Na7Bi2Nb5O21 (R-3, #148), (0001) facet by r²SCAN => surface energy γ 0.39 J/m²
Sc2SnSe4 (Pnma, #62) by r2SCAN+rVV10 => net magnetization 0.00 Bohr magnetons per atom